Relaxed structures from a DFT study of interstitial O near the interface of amorphous Al2O3 on amorphous SiO2

They can include metastable forms and reference structures, such as a clean host or a free molecule. Learned potentials proposed many of the starting structures, and made any amorphous part.

A periodic cell (Al52O149Si35, charge +1, net moment 1 μB), relaxed in HSE06:
236
Lattice="11 0 0 0 11 0 0 0 24.3453" pbc="T T T"
Al 5.334 1.019 0.05
Al 2.441 2.899 0.094
O 0.946 1.973 0.286
Si 7.078 7.486 0.287
O 4.11 8.806 0.348
O 4.053 2.184 0.423
Si 8.726 5.17 0.423
Al 5.699 4.963 0.589
O 2.253 10.355 0.616
Al 0.703 0.256 0.769
Al 10.453 2.815 0.855
O 3.458 5.872 0.904
O 7.421 4.44 1.115
O 6 6.639 1.218
Al 9.813 7.77 1.194
O 9.516 1.447 1.254
O 8.071 8.351 1.285
O 9.456 6.048 1.631
O 1.885 7.984 1.633
Al 3.747 10.114 1.571
O 5.091 0.253 1.704
O 2.483 3.438 1.818
Al 4.078 2.848 2.141
O 5.248 4.117 2.066
Al 2.413 6.427 2.208
O 10.818 3.545 2.444
O 0.563 10.836 2.537
Al 8.489 1.256 2.593
O 10.545 8.443 2.594
O 7.46 10.852 2.813
Al 6.909 4.111 2.896
Al 10.366 5.207 2.896
O 1.158 5.508 2.941
Al 7.415 9.104 2.879
Al 1.252 9.17 2.861
Al 5.387 6.831 2.999
O 7.062 2.304 3.06
O 5.819 8.485 3.06
O 3.049 9.874 3.166
Al 5.893 0.863 3.254
Al 1.451 3.639 3.254
O 3.655 6.552 3.463
O 4.372 1.97 3.634
O 8.647 4.468 3.58
O 6.335 5.58 3.909
Al 0.272 0.813 3.96
O 9.566 1.369 4.015
O 1.542 1.995 4.045
O 8.423 8.39 4.106
O 10.091 6.199 4.297
Al 10.203 7.959 4.344
O 2.706 4.065 4.476
O 1.006 8.464 4.507
Al 3.865 10.253 4.685
O 5.539 10.841 4.686
Al 3.136 2.317 5.023
Al 3.049 5.708 4.959
O 10.707 3.501 5.387
Al 9.394 2.332 5.484
Al 9.225 5.118 5.453
O 0.231 10.825 5.471
O 2.984 0.498 5.594
O 3.579 8.783 5.635
Al 6.258 5.883 5.798
Al 7.912 8.164 5.818
O 4.463 5.62 5.896
O 8.307 3.614 5.981
O 8.021 6.326 5.962
Al 1.894 8.297 5.999
O 7.998 10.002 6.117
O 2.037 6.57 6.246
O 6.13 7.678 6.188
O 9.858 8.292 6.202
Al 6.522 10.991 6.223
Al 9.705 10.382 6.485
Al 1.595 0.119 6.593
O 6.63 1.623 6.608
O 3.567 2.919 6.701
O 9.549 1.211 6.777
O 10.34 5.51 6.798
Al 4.754 8.496 6.912
Al 0.032 3.949 7.054
O 6.153 4.565 7.084
Al 7.129 3.127 7.182
Al 4.396 4.494 7.34
O 5.633 9.962 7.27
O 1.702 9.496 7.364
O 1.281 1.451 7.682
O 1.61 4.213 7.673
Al 9.875 6.936 7.694
Al 1.897 5.914 8.017
O 10.141 10.462 8.214
Al 2.563 2.771 8.26
Al 10.546 1.3 8.366
O 10.149 3.114 8.359
O 3.628 5.831 8.391
O 0.498 6.983 8.52
O 8.777 8.12 8.541
O 4.011 8.737 8.53
O 8.729 5.697 8.761
O 7.406 3.268 8.972
O 4.312 3.545 8.987
Al 2.454 9.38 9.035
Al 5.729 9.597 9.019
Al 8.953 9.706 9.269
Al 9.006 4.051 9.353
Al 7.753 6.993 9.423
O 7.34 10.374 9.353
O 6.231 7.904 9.63
O 5.08 0.108 9.728
O 1.95 2.717 9.935
Al 5.878 3.632 9.857
O 2.449 10.864 9.971
O 1.789 5.456 10.098
O 10.861 1.04 10.187
Al 3.78 5.328 10.176
Al 0.713 6.891 10.301
O 1.939 8.208 10.335
O 5.653 5.274 10.413
Al 6.691 0.637 10.538
Al 1.609 1.238 10.837
O 8.318 1.22 10.926
O 9.799 4.161 10.893
O 9.561 9.878 10.862
O 5.946 2.401 11.128
O 7.799 6.746 11.15
Al 4.053 10.835 11.125
Si 9.678 0.424 11.222
O 4.037 6.857 11.16
Al 5.893 6.97 11.246
O 10.33 7.272 11.189
Al 1.539 3.958 11.254
Si 2.976 7.987 11.648
O 3.336 4.162 11.676
O 3.737 9.324 11.879
O 5.825 10.933 11.962
O 3.09 0.969 12.08
O 0.967 2.395 12.191
O 7.615 3.98 12.242
Si 9.073 7.088 12.156
Si 9.192 4.302 12.391
O 0.924 5.024 12.518
Si 6.455 2.97 12.621
O 10.222 0.646 12.722
O 2.027 7.401 12.793
O 6.049 7.782 12.793
O 9.274 5.763 13.048
O 8.613 8.278 13.131
Si 10.815 2.034 13.319
O 5.324 3.89 13.324
Si 3.719 4.032 13.28
O 9.767 3.223 13.409
Si 6.11 0.257 13.523
O 6.865 1.705 13.538
Si 1.644 5.998 13.556
Si 3.257 1.104 13.716
Si 7.123 8.432 13.795
O 3.14 2.691 13.994
O 3.058 5.302 14.035
O 6.923 10.03 14.128
O 4.667 0.5 14.2
O 2.145 0.219 14.459
O 0.655 6.389 14.743
O 0.193 1.779 14.854
O 7.116 7.729 15.242
Si 1.077 0.657 15.597
O 0.24 10.41 16.127
Si 10.957 6.541 16.176
O 9.759 5.477 16.425
O 10.343 8.024 16.387
O 1.85 1.336 16.813
Si 6.859 7.855 16.821
O 5.36 7.317 17.103
Si 10.674 9.366 17.22
O 1.114 6.3 17.26
O 7.062 9.428 17.283
O 8.121 1.199 17.563
O 7.746 6.738 17.582
O 1.729 3.773 17.661
Si 8.806 5.538 17.742
O 3.179 8.38 17.826
O 8.168 4.028 17.922
O 9.423 9.995 17.998
Si 7.942 10.601 18.037
Si 1.879 2.249 18.12
Si 1.853 5.273 18.235
Si 4.205 7.177 18.184
O 3.4 5.76 18.257
O 0.696 9.013 18.406
Si 7.987 2.531 18.547
O 3.305 2.039 18.856
Si 2.197 9.029 18.925
O 9.718 6.065 18.981
O 0.755 1.729 19.192
O 6.508 2.297 19.202
O 2.606 10.542 19.206
O 7.28 10.782 19.518
O 1.096 5.25 19.675
O 4.779 7.398 19.706
O 9.044 2.436 19.799
Si 3.323 0.796 19.892
Si 6.317 0.954 20.107
O 4.822 0.388 20.18
Si 10.655 5.736 20.256
O 2.371 8.141 20.274
Si 0.798 1.381 20.79
Si 3.713 7.514 20.918
O 9.732 4.689 21.06
O 2.384 1.216 21.171
Si 9.569 3.119 21.179
O 10.992 0.082 21.292
O 10.985 6.818 21.379
O 6.588 1.335 21.628
O 0.055 2.585 21.561
O 3.424 6.051 21.551
O 4.298 8.488 22.073
O 9.87 8.951 22.094
O 8.55 2.817 22.392
Si 10.08 10.487 22.504
Si 10.98 7.873 22.58
O 8.66 0.219 22.659
Si 7.699 1.498 22.764
Si 3.529 5.277 22.945
O 1.475 8.419 22.862
O 2.542 4.047 23.179
Si 4.994 9.171 23.326
O 5.002 10.746 23.3
O 5.05 4.923 23.365
O 6.433 8.472 23.577
O 7.954 6.325 23.896
O 3.012 6.501 24.033
O 10.503 7.371 24.047
O 10.748 10.46 23.965
O 6.904 1.661 24.158
O 9.819 4.147 24.286
Al 2.317 8.548 24.328

A periodic cell (Al52O149Si35, charge -1, net moment 1 μB), relaxed in HSE06:
236
Lattice="11 0 0 0 11 0 0 0 24.3453" pbc="T T T"
Al 2.392 8.417 0.029
Al 2.57 2.77 0.089
O 2.86 6.528 0.127
Si 7.166 7.279 0.24
O 0.997 1.924 0.308
Si 8.963 5.113 0.397
O 4.189 8.86 0.375
Al 6.022 4.646 0.569
O 2.254 10.284 0.593
Al 0.772 0.224 0.742
Al 10.517 2.76 0.825
O 7.739 4.293 1.118
O 9.461 1.473 1.203
O 6.193 6.382 1.2
Al 9.87 7.75 1.2
O 8.102 8.249 1.202
Al 3.744 10.218 1.538
O 9.62 6.015 1.617
O 5.016 0.426 1.703
O 1.873 8.018 1.703
O 2.756 3.228 1.822
Al 2.47 6.375 1.931
O 5.627 3.674 1.952
O 4.032 5.481 2.267
O 10.912 3.452 2.411
O 0.616 10.892 2.532
Al 8.518 1.151 2.578
O 10.529 8.53 2.574
O 7.435 10.776 2.695
Al 4.137 3.655 2.836
O 1.26 5.416 2.796
Al 7.392 9.034 2.771
Al 7.202 4 2.944
Al 5.348 6.66 2.861
Al 1.268 9.211 2.853
Al 10.384 5.109 2.953
O 5.844 8.312 2.964
Al 1.547 3.579 3.076
Al 5.846 1 3.222
O 7.211 2.201 3.242
O 3.066 9.952 3.153
O 3.498 6.899 3.601
O 8.787 4.4 3.656
O 4.519 2.193 3.86
O 6.214 5.411 3.909
Al 0.331 0.866 3.957
O 9.613 1.295 3.989
O 8.415 8.383 4.043
O 1.622 2.042 4.087
O 2.927 4.111 4.279
O 10.265 6.233 4.302
Al 10.203 7.97 4.291
O 0.968 8.564 4.509
O 5.526 10.866 4.63
Al 3.863 10.274 4.668
Al 2.973 5.796 4.908
Al 3.176 2.296 5.064
Al 9.161 5.163 5.298
Al 9.359 2.388 5.356
O 10.771 3.419 5.401
O 0.246 10.875 5.484
O 3.009 0.507 5.649
O 3.535 8.818 5.636
Al 6.192 5.876 5.719
Al 7.866 8.179 5.726
O 4.362 5.694 5.913
O 7.963 6.347 5.865
O 8.318 3.639 6.032
Al 1.849 8.34 5.969
O 7.956 10.024 6.059
Al 6.481 0.021 6.174
O 1.939 6.6 6.208
O 6.094 7.681 6.16
O 9.806 8.305 6.178
Al 9.659 10.448 6.406
Al 1.585 0.14 6.604
O 9.483 1.257 6.703
O 6.534 1.624 6.686
O 3.449 3.008 6.715
O 10.235 5.509 6.75
Al 4.728 8.5 6.872
Al 10.902 3.954 7.033
O 6.078 4.57 7.04
Al 7.091 3.146 7.152
O 5.605 9.969 7.233
Al 4.327 4.55 7.327
O 1.663 9.505 7.371
Al 9.804 6.958 7.606
O 1.237 1.457 7.706
O 1.47 4.245 7.703
Al 1.795 5.943 7.925
Al 2.442 2.823 8.249
O 10.066 10.5 8.159
Al 10.466 1.32 8.302
O 10.079 3.111 8.379
O 3.503 5.859 8.388
O 0.417 6.977 8.501
O 8.74 8.126 8.53
O 3.988 8.747 8.512
O 8.664 5.705 8.757
O 7.339 3.294 8.966
O 4.236 3.612 9.002
Al 2.423 9.377 9.01
Al 5.684 9.606 8.977
Al 8.899 9.724 9.209
Al 8.941 4.064 9.342
O 7.287 10.386 9.329
Al 7.722 7.011 9.417
O 6.196 7.918 9.634
O 5.024 0.106 9.711
Al 5.819 3.65 9.839
O 1.895 2.733 9.945
O 2.399 10.853 9.966
O 10.801 1.035 10.158
Al 3.701 5.319 10.154
O 1.71 5.457 10.18
Al 0.646 6.893 10.27
O 1.884 8.207 10.307
O 5.598 5.284 10.418
Al 6.634 0.637 10.508
Al 1.544 1.235 10.8
O 9.501 9.871 10.814
O 8.258 1.215 10.92
O 9.74 4.167 10.892
O 5.891 2.403 11.109
O 3.986 6.861 11.132
Al 3.993 10.824 11.1
Si 9.623 0.415 11.185
O 7.761 6.755 11.151
Al 5.84 6.969 11.225
O 10.303 7.266 11.231
Al 1.483 3.957 11.28
Si 2.917 7.977 11.618
O 3.29 4.152 11.686
O 3.665 9.32 11.875
O 5.773 10.921 11.939
O 3.054 0.978 12.056
O 0.909 2.359 12.185
O 7.56 3.974 12.248
Si 9.026 7.074 12.169
Si 9.14 4.286 12.39
Si 6.405 2.953 12.602
O 0.887 4.946 12.618
O 10.158 0.615 12.697
O 1.98 7.367 12.761
O 5.989 7.756 12.794
O 9.225 5.742 13.058
O 8.55 8.242 13.172
Si 10.754 1.997 13.304
O 5.279 3.855 13.333
Si 3.678 4.021 13.279
O 9.703 3.186 13.397
Si 6.056 0.241 13.498
O 6.821 1.683 13.516
Si 1.631 5.982 13.568
Si 3.206 1.1 13.688
Si 7.048 8.407 13.809
O 3.081 2.683 13.992
O 3.06 5.308 14.042
O 6.856 10.012 14.116
O 4.616 0.497 14.18
O 2.092 0.201 14.416
O 0.125 1.731 14.841
O 0.691 6.43 14.774
O 6.986 7.729 15.27
Si 1.053 0.642 15.581
Si 0.017 6.533 16.219
O 0.246 10.4 16.166
O 9.828 5.454 16.431
O 10.393 8.008 16.451
O 1.874 1.349 16.747
Si 6.861 7.841 16.871
O 1.179 6.265 17.289
O 5.418 7.258 17.3
O 7.094 9.419 17.306
Si 10.709 9.356 17.278
O 7.83 6.74 17.544
O 8.186 1.184 17.566
O 1.686 3.731 17.698
Si 8.864 5.526 17.741
O 8.209 4.023 17.893
O 3.193 8.239 17.908
O 9.446 9.967 18.049
Si 1.872 2.194 18.105
Si 7.972 10.597 18.067
Si 1.873 5.219 18.285
O 3.439 5.639 18.317
Si 4.227 7.068 18.342
Si 8.027 2.531 18.538
O 0.745 9.024 18.451
O 3.298 2.004 18.842
O 9.765 6.057 18.98
Si 2.248 8.979 18.979
O 0.747 1.596 19.126
O 6.526 2.301 19.131
O 2.752 10.48 19.134
O 7.289 10.804 19.527
O 1.112 5.236 19.716
O 9.063 2.464 19.798
Si 3.349 0.761 19.886
O 4.719 7.267 19.883
Si 6.347 1.004 20.113
O 4.856 0.444 20.226
Si 10.673 5.744 20.291
O 2.367 8.145 20.355
Si 0.785 1.36 20.755
O 2.351 1.11 21.122
O 9.707 4.715 21.069
Si 3.672 7.534 21.112
Si 9.634 3.134 21.179
O 10.861 0.179 21.315
O 0.172 2.686 21.418
O 0.005 6.85 21.374
O 6.676 1.481 21.579
O 3.378 6.181 21.923
O 4.292 8.655 22.096
O 9.911 8.972 22.072
O 8.716 2.741 22.431
Si 10.02 10.501 22.545
Si 0.028 7.907 22.59
O 8.562 0.157 22.726
Si 7.713 1.524 22.8
O 1.519 8.432 22.89
Si 3.391 5.409 23.359
Si 5.139 9.112 23.379
O 5.562 10.613 23.402
O 2.378 4.188 23.465
O 6.408 8.114 23.484
O 4.912 4.919 23.661
O 8.099 6.169 23.836
O 3.886 1.831 23.996
O 10.521 7.388 24.027
O 10.725 10.481 23.975
O 6.868 1.864 24.121
O 10.069 4.138 24.209
Al 5.333 1.062 24.329

A periodic cell (Al52O148Si35), relaxed in r2SCAN:
235
Lattice="11 0 0 0 11 0 0 0 24.3453" pbc="T T T"
O 3.581 1.232 0.027
Al 2.487 2.603 0.043
Al 2.063 8.916 0.018
O 3.827 9.36 0.138
O 0.848 1.974 0.27
Al 6.224 4.029 0.32
Si 8.96 5.268 0.349
Si 7.01 7.29 0.3
O 3.169 6.051 0.363
Al 10.499 2.963 0.808
O 1.721 10.447 0.899
Al 0.177 0.45 1.054
O 7.839 4.277 1.091
Al 9.818 7.918 1.086
O 8.03 8.323 1.152
O 9.573 1.552 1.299
O 6.152 6.395 1.307
Al 3.467 10.804 1.34
O 9.615 6.149 1.584
O 1.847 8.076 1.568
O 5.153 0.453 1.684
O 2.801 3.24 1.709
O 5.568 3.877 1.941
Al 2.492 6.496 1.875
O 10.965 3.594 2.384
O 10.53 8.692 2.446
Al 8.563 1.223 2.677
Al 1.261 9.501 2.706
O 7.503 10.834 2.67
O 0.385 0.169 2.829
Al 4.184 3.375 2.782
O 1.362 5.501 2.845
Al 7.45 9.088 2.765
Al 7.232 4.13 2.922
Al 10.419 5.249 2.901
Al 5.519 6.771 2.896
Al 1.634 3.663 3.01
O 3.062 10.213 3.001
O 7.189 2.297 3.079
O 5.903 8.425 3.084
Al 5.975 0.928 3.199
O 3.757 6.56 3.166
O 8.839 4.485 3.623
O 4.555 2.018 3.817
O 6.331 5.485 3.93
O 8.484 8.395 4.008
O 1.696 2.185 4.063
O 3.157 4.114 4.099
O 9.38 1.241 4.201
Al 10.293 8.078 4.192
Al 0.195 1.22 4.317
O 10.302 6.327 4.262
O 1.052 8.668 4.347
Al 3.916 10.309 4.524
O 5.62 10.834 4.606
Al 3.126 5.817 4.671
Al 3.223 2.244 5.045
Al 9.185 5.205 5.247
O 3.622 8.807 5.454
O 3.052 0.482 5.6
O 10.767 2.739 5.563
O 0.259 10.912 5.605
Al 9.042 2.099 5.7
Al 6.241 5.932 5.732
Al 7.961 8.188 5.706
O 4.414 5.745 5.822
Al 1.921 8.338 5.803
O 8.067 6.375 5.964
O 1.994 6.573 5.951
O 8.459 3.721 6.12
O 6.168 7.726 6.12
O 9.932 8.296 6.13
O 8.054 9.96 6.091
Al 6.625 10.998 6.101
O 7.005 1.687 6.264
Al 9.786 10.269 6.542
Al 1.672 0.084 6.623
O 3.527 2.992 6.642
O 10.405 5.351 6.593
Al 4.785 8.593 6.76
O 9.407 1.02 7.028
Al 10.919 3.722 6.983
O 6.084 4.582 6.994
Al 7.13 3.21 7.124
Al 4.32 4.564 7.248
O 5.651 10.071 7.187
O 1.787 9.412 7.281
Al 9.834 6.798 7.51
O 1.502 4.137 7.6
Al 1.771 5.869 7.635
O 1.347 1.361 7.771
Al 2.506 2.774 8.264
O 3.435 5.805 8.287
O 10.296 10.263 8.276
Al 10.569 1.165 8.419
O 10.157 2.991 8.418
O 0.46 6.85 8.38
O 4.083 8.724 8.419
O 8.806 8.011 8.472
O 8.735 5.573 8.667
O 7.333 3.21 8.917
O 4.236 3.559 8.938
Al 5.77 9.557 8.925
Al 2.498 9.311 8.956
Al 8.999 9.581 9.249
Al 8.996 3.942 9.336
Al 7.774 6.894 9.346
O 7.387 10.314 9.29
O 6.264 7.85 9.561
O 5.105 0.049 9.685
Al 5.809 3.581 9.819
O 2.48 10.786 9.939
O 1.929 2.661 9.961
Al 3.666 5.276 10.098
O 10.865 0.913 10.238
O 1.741 5.364 10.216
Al 0.697 6.796 10.158
O 1.926 8.129 10.218
O 5.609 5.232 10.328
Al 6.708 0.562 10.492
Al 1.615 1.154 10.832
O 8.317 1.161 10.926
O 9.801 4.078 10.879
O 9.49 9.774 10.892
O 5.916 2.348 11.091
O 7.806 6.651 11.084
O 4.018 6.805 11.062
O 10.34 7.172 11.119
Al 4.057 10.76 11.084
Si 9.652 0.319 11.247
Al 5.875 6.91 11.156
Al 1.509 3.883 11.303
Si 2.939 7.911 11.558
O 3.334 4.085 11.675
O 3.705 9.244 11.828
O 5.819 10.865 11.919
O 3.084 0.874 12.085
Si 9.078 6.997 12.097
O 0.95 2.275 12.22
O 7.604 3.926 12.194
Si 9.188 4.217 12.373
Si 6.444 2.916 12.579
O 0.911 4.848 12.662
O 1.996 7.298 12.694
O 6.039 7.719 12.717
O 10.171 0.538 12.761
O 9.287 5.685 13.015
O 8.601 8.159 13.114
Si 10.782 1.933 13.333
O 5.335 3.837 13.314
Si 3.726 3.986 13.268
O 9.719 3.118 13.399
Si 6.115 0.194 13.478
O 6.865 1.646 13.493
Si 1.658 5.936 13.55
Si 3.258 1.048 13.721
Si 7.099 8.359 13.744
O 3.152 2.64 13.994
O 3.099 5.277 14.028
O 6.947 9.97 14.063
O 4.678 0.429 14.178
O 2.167 0.199 14.545
O 0.721 6.447 14.743
O 0.145 1.69 14.88
O 6.985 7.709 15.223
Si 1.063 0.622 15.66
Si 0.011 6.523 16.172
O 0.273 10.353 16.231
O 9.817 5.436 16.351
O 10.363 7.984 16.457
Si 6.854 7.847 16.821
O 1.758 1.347 16.901
O 1.163 6.255 17.26
O 5.399 7.313 17.284
Si 10.705 9.305 17.323
O 7.119 9.423 17.275
O 7.8 6.72 17.49
O 8.243 1.176 17.619
Si 8.845 5.514 17.653
O 1.627 3.743 17.844
O 8.189 4.012 17.839
O 3.234 8.344 18.023
O 9.453 9.934 18.118
Si 7.983 10.581 18.082
Si 1.772 2.201 18.248
Si 1.857 5.269 18.312
O 3.424 5.69 18.306
Si 4.239 7.109 18.361
Si 8 2.548 18.53
O 0.716 8.908 18.51
O 9.756 6.045 18.886
O 3.206 1.964 18.96
O 6.471 2.284 19.059
Si 2.196 8.927 19.111
O 0.66 1.641 19.326
O 2.544 10.448 19.456
O 7.232 10.801 19.526
O 1.119 5.389 19.761
O 8.972 2.587 19.862
O 4.764 7.209 19.909
Si 3.246 0.759 20.042
Si 6.263 1.005 20.053
Si 10.645 5.897 20.226
O 4.784 0.427 20.266
O 2.359 7.975 20.411
Si 0.717 1.445 20.962
O 9.733 4.891 21.098
Si 3.731 7.489 21.145
Si 9.545 3.323 21.205
O 10.841 7.146 21.194
O 2.308 1.234 21.309
O 6.574 1.576 21.513
O 10.866 0.26 21.643
O 0.016 2.762 21.581
O 4.279 8.778 21.972
O 3.517 6.214 22.102
O 9.641 9.136 22.172
O 8.473 3.096 22.415
Si 10.837 8.06 22.514
Si 7.57 1.805 22.713
Si 9.847 10.621 22.75
O 8.499 0.52 22.895
O 1.312 8.663 22.852
O 2.732 3.884 23.277
Si 5.009 9.249 23.316
O 5.709 10.678 23.301
Si 3.644 5.213 23.4
O 5.195 4.726 23.518
O 6.107 8.116 23.643
O 7.992 6.252 23.834
O 10.422 7.379 23.917
O 6.566 2.241 24.012
O 10.084 4.299 24.144
Al 5.325 0.984 24.339
O 10.369 10.4 24.256
